1. bare tungsten(110), reaction MoCp2H2 → C10H11Mo* + H* (by C-H scission; MoCp2H2 = bis(cyclopentadienyl)dihydridomolybdenum) at a full inhibitor layer of butanethiol (bound by BuSH → C4H9S* + ½ H2; 6.1 per nm²), 1.48 nm² periodic slab model: rev-vdW-DF2//r²SCAN+rVV10 (remark: not checked against measurements; from a constrained structure, not a true saddle) transition-state energy (relative to the separated reactants) 5.95 eV, activation barrier (from the adsorbed state) 6.27 eV